Calculations on Ge_{Ga} (site 2 of 3) in Ga3Al3N5P (space group P3m1) (1 out of 9) with PET-OMat-S (machine-learned potential) yield an energy of substitution of 2.29 eV.

With DFT-PBEsol, we obtain for In_{Si} (site 2 of 2) in NiSi3P4 (space group I-42m) (1 out of 12) an energy of substitution of 0.75 eV.

With DFT (r2SCAN), we obtain for Cu_{Ni} in NiB (space group Cmcm) (1 out of 12) an energy of substitution of 1.32 eV.

With rev-vdW-DF2, we obtain for In substituting for Sn (next to 3 Ge and 1 Si) in Sn2SiGe3 (space group P3m1) (1 in 8) (remark: doubtful: it includes the strain energy of another functional's geometry) an energy of substitution of 0.33 eV.

Calculations on Si_{As} in Tl3AsO4 (space group P63) (1 out of 4) with AM05 (remark: doubtful: it includes the strain energy of another functional's geometry) yield an energy of substitution of -2.65 eV.

With PW91, we obtain for Zn substituting for Al in Al2PSb (space group P-4m2) (1 in 16) (remark: doubtful: it includes the strain energy of another functional's geometry) an energy of substitution of 0.77 eV.

With rev-vdW-DF2, we obtain for La_{Y} in cubic Laves phase YAl2 (1 out of 8) (remark: doubtful: it includes the strain energy of another functional's geometry) an energy of substitution of 0.36 eV.

With DFT (r2SCAN), we obtain for vanadium on the Ti site in Ba2TiRuO6 (space group Fm-3m) (1 out of 4) (remark: doubtful) an energy of substitution of 2.05 eV.

Calculations on O_{C} in ordered Hf0.5Zr0.5C (space group R-3m) (1 out of 14) with SCAN (remark: doubtful: it includes the strain energy of another functional's geometry) yield an energy of substitution of -4.56 eV.

Calculations on As_{Si} in fluorite-type NiSi2 (1 out of 16) with DFT-PBE yield an energy of substitution of 0.75 eV.

Calculations on Li_{Cd} in zinc-blende CdTe (1 out of 16) with PET-OMat-S (machine-learned potential) yield an energy of substitution of -0.53 eV.

With PET-OMat-S (machine-learned potential), we obtain for Al_{Ge} in Hf3Ge2 (space group P4/mbm) (1 out of 12) an energy of substitution of 0.97 eV.